Simulation summary

r2SCAN+SOC run on HfSe, (11-20) surface slab, ca. 9 Å thick, outermost selenium exchanged for tellurium finished: work function Φ = 3.61 eV
PBEsol run on (001) YIn₂N₃ surface (Immm), t_film = 19.9 Å finished: work function Φ = 4.93 eV
PBEsol run on (100) Co₂ZrSi₂ surface (I4/mmm), t_film = 7.4 Å finished: work function Φ = 4.60 eV
r²SCAN run on (111) L12 Au₃Ag surface (Pm-3m), t_film = 9.4 Å finished: work function Φ = 4.93 eV
RPBE run on Ir2Cu (I4/mcm), (101) surface, 5.3 Å film finished: work function Φ = 4.89 eV
PBE run on (10-10) CoCu₃Sn₄ surface (P-3m1), t_film = 7.0 Å finished: work function Φ = 3.97 eV
PBEsol run on (100) orthorhombic perovskite CaRuO₃ surface, t_film = 8.3 Å finished: work function Φ = 4.54 eV
r²SCAN run on (11-20) HfNb₂VC₄ surface (R3m), t_film = 6.3 Å finished: work function Φ = 3.79 eV
PBEsol run on MoPt (Pmma), (100) surface, 4.5 Å film finished: work function Φ = 4.86 eV
PBEsol run on NbSiC₂, (11-20) surface slab, slab thickness of about 8 Å finished: work function Φ = 4.04 eV
PBE run on (010) FeNiB₂ surface (P2₁/m), t_film = 6.0 Å finished: work function Φ = 5.35 eV
PBEsol run on (100) Co₂HfSi₂ surface (I4/mmm), t_film = 7.4 Å finished: work function Φ = 4.66 eV
PBE run on (0001) δ-Ni₂Al₃ surface, t_film = 9.8 Å finished: work function Φ = 4.12 eV
HSE06 run on TaN, (11-20) surface slab, ca. 10 Å thick, outermost tantalum exchanged for tungsten (remark: doubtful: this k-mesh is coarse for a metal) finished: work function Φ = 4.93 eV
PBE+D3(BJ) run on 3R-NbS₂, atomically thin sheet, N = 2 layers finished: work function Φ = 6.09 eV
r²SCAN run on CoAl2, (001) film, about 8 Å thick, with Ga for the outermost Al finished: work function Φ = 4.26 eV
LDA run on (010) TiNbB₂ surface (Amm2), t_film = 8.2 Å finished: work function Φ = 3.70 eV
PBEsol run on (11-20) ordered Hf₀.₅Zr₀.₅N surface (P-6m2), t_film = 6.3 Å finished: work function Φ = 3.86 eV
PBEsol run on (110) L10 FePt surface (P4/mmm), t_film = 7.6 Å finished: work function Φ = 5.08 eV
vdW-DF2 run on (11-20) TiCoNi₂Al₂ surface (P3m1), t_film = 4.1 Å finished: work function Φ = 4.38 eV
PBE run on orthorhombic PtSi (Pnma), (001) surface, 9.0 Å film finished: work function Φ = 4.79 eV [lab value: PtSi (Pnma): work function = 4.97 eV]
PBE run on NbN, (10-10) surface slab, slab thickness of about 8 Å finished: work function Φ = 3.62 eV
PBE run on NiTe₂, (10-10) surface slab, ca. 10 Å thick, outermost tellurium exchanged for iodine finished: work function Φ = 4.77 eV
PBEsol run on (110) LuScP₂ surface (P4/mmm), t_film = 8.2 Å finished: work function Φ = 4.12 eV
PBE run on TaAs, (100) film, about 9 Å thick, with P for the outermost As finished: work function Φ = 4.68 eV
PBEsol run on Mo (Im-3m), (001) surface, 9.5 Å film finished: work function Φ = 3.94 eV [lab value: work function = 4.4 eV (single crystal, (001) face)]
r²SCAN run on (110) rock-salt ZrC surface (Fm-3m), t_film = 11.6 Å finished: work function Φ = 3.44 eV [lab value: ZrC (Fm-3m): work function = 3.8 eV]
optB88-vdW run on ScNbGa2, (110) film, about 8 Å thick, with Hf for the outermost Nb finished: work function Φ = 3.80 eV
PBEsol run on (11-20) RhCo surface (R-3m), t_film = 5.2 Å finished: work function Φ = 4.63 eV
LDA run on (11-20) ordered Ga₀.₅Al₀.₅N surface (R-3m), t_film = 5.9 Å finished: work function Φ = 5.00 eV
PBE run on (001) Co₂Cu₂Al surface (I4/mmm), t_film = 14.6 Å finished: work function Φ = 4.46 eV
PBE run on (100) MnFeCo surface (Fmm2), t_film = 4.1 Å (remark: doubtful) finished: work function Φ = 3.15 eV